Computed values

* Sc₇NaC₆ (space group No. 1), middle pair: PBEsol minimum distance between the two sodium atoms 3.107 Å
* triclinic NaHg$_5$S$_6$ (space group P1, no. 1), far pair: r²SCAN+rVV10 minimum distance between the two sodium atoms 5.555 Å